Simulation summary

a film of BaPd (010) on Ga3PO7 (11-20) was studied in r²SCAN+rVV10 with HSE06 band edges (remark: this method failed a lab check: a barrier's change between two metals on one substrate), where its electron barrier equals 1.31 eV and its hole barrier equals 4.16 eV. Within r²SCAN with HSE06 band edges, the HfB2–ZnSe (110) interface (remark: this method failed a lab check: a barrier's change between two contacts on one III–V crystal; this method failed a lab check: a barrier's change between two nitrides or other such compounds on Si or Ge) is found to have an electron barrier of 0.571 eV and a hole barrier of 1.72 eV.